Calculations on P21/c ZrO2 with 6.25% of the cations replaced by Ga, charge-balanced by O vacancies at 1.56% site concentration (epitaxially strained to the (111) plane of the polar phase at +1% biaxial strain, in its own lowest-energy orientation, single Zr30Ga2O63 SQS) with r2SCAN+rVV10 yield an effective coordination number of Ga of 5.1, a mean bond length of Ga of 1.985 Å, an effective coordination number of Zr of 6.6, a mean bond length of Zr of 2.131 Å, an effective coordination number of O of 3.3 and a mean bond length of O of 2.118 Å.

With ωB97M-V/SMD//B3LYP-D4 with no outer waters, we obtain for the aqueous conversion of [Ge(C2O4)(OH)2(H2O)2] (octahedral, singlet, ligand bound by 2 carboxyl O) to [Ge(C2O4)(OH)2(H2O)] (trigonal bipyramidal, singlet, ligand bound by 2 carboxyl O) (balanced by liquid water; ligand, in any protonation state: oxalate) (remark: not checked against measurements) a standard Gibbs energy change at 25 °C of -11.2 kJ/mol.

With LAK ΔSCF on r2SCAN geometries, we obtain for the O atom (of those within 4 Å) whose 1s level changes most at interstitial H (charge -1) in non-crystalline InGaZnO4 (remark: not checked against measurements; a learned potential made the glass; without the cell's charged background, about 0.2 eV higher per unit of positive charge; some sites aren't minima in HSE06; some sites include a lasting rearrangement of the glass; most sites probably have a lower form) a core-level O 1s binding-energy shift (relative to its element's mean in the defect-free film, mean over 63 sites) of -0.32 eV, a core-level O 1s binding-energy shift (relative to its element's mean in the defect-free film, lowest of 63 sites) of -1.22 eV, a core-level O 1s binding-energy shift (relative to its element's mean in the defect-free film, highest of 63 sites) of 0.84 eV, a core-level O 1s binding-energy shift (relative to its element's mean in the defect-free film, mean over the 3 sites where it's bonded to 2 Ga and 1 Zn) of -0.31 eV, a core-level O 1s binding-energy shift (relative to its element's mean in the defect-free film, mean over the 4 sites where it's bonded to 1 Ga and 2 Zn) of -0.44 eV and a core-level O 1s binding-energy shift (relative to its element's mean in the defect-free film, mean over the 8 sites where it's bonded to 2 In and 1 Ga) of -0.60 eV.

Calculations on a free-standing (110) slab of polar orthorhombic (Pca21) Hf0.5Zr0.5O2 with 12 cation layers (polar axis along c, alternating Hf and Zr planes, clean surfaces) with r2SCAN+rVV10 (remark: not checked against measurements; the k-mesh can miss a band edge) yield an ionisation energy (mean of both faces) of 5.83 eV, an electron affinity (mean of both faces) of 1.82 eV and a theoretical band gap (counting any surface states) of 4.01 eV.

Calculations on the reaction Si-CH3 + HCl → Si-Cl + CH4 of one molecule with one Si-CH3 bond in organosilicate glass (SiCOH) with two methyl groups to three Si (modelled as Si27C18O45H54) (lowest found in a search over such bonds) with r2SCAN on r2SCAN+rVV10 geometries (remark: barely checked against measurements; the glass is a bond-switching model; probably about 0.2 eV too low, to judge by coupled cluster on molecules) yield a transition-state energy (relative to the free gas and the empty glass) of 1.49 eV.

Calculations on the fcc Cu(111) / Ti-terminated C49 TiSi2(010) junction (stacking listed from the bottom, 16:7 coincidence supercell, up to 0.5% strain, close-packed rows aligned) with PBEsol (remark: the same calculation in r2SCAN missed its lab check; an idealized interface) yield a work of adhesion (between the lower Cu and the upper TiSi2) of 2.82 J/m².

Calculations on gaseous NiF(acac)⁺ (doublet, cation of: (acetylacetonato)fluoronickel) with B2GP-PLYP-D3(BJ)//ωB97X-D3(BJ) (remark: a ground state's spin is unsure) yield an electronic energy of the quartet relative to the doublet of 0.01 eV.

With RPBE on r2SCAN+rVV10 geometries, we obtain for lone indium adatom on suspended monolayer 1H-MoS2 with one Mo and three of its coordinating S atoms missing, cut from the upper surface (remark: not checked against measurements; leaving the opening costs more) a barrier to pass through the sheet from where it lands (from above) of 0.84 eV and a barrier to pass through the sheet from where it lands (from below) of 0.82 eV.